Computed values

crystal; space group; case; theory; volume per atom [A^3/atom]
orthorhombic Mo2WPt6Cu3 intermetallic; Cmmm, orthorhombic; (001) biaxial strain, ε = +2%; EAM (force field); 15
orthorhombic Pb2Sn4CdHgTe8; Fmmm, orthorhombic; -; SOGGA; 30
Zr2C; P-3m1; -; HSEsol; 17
monoclinic YScC3N6; Cm, monoclinic; -; PET-OMat-S (machine-learned potential); 12
tetragonal strontium titanium tin oxide (Sr3TiSnO7); I4mm, tetragonal; -; DFT (PBEsol); 13
Ir5Au; Cmmm; +1% biaxial strain in the (100) plane; DFT (PBEsol); 15
MnTiCu; P4/nmm; -; DFT (PBEsol); 13
Sc4In3N7; I4/mmm; +1% biaxial strain in the (001) plane; DFT (r2SCAN); 12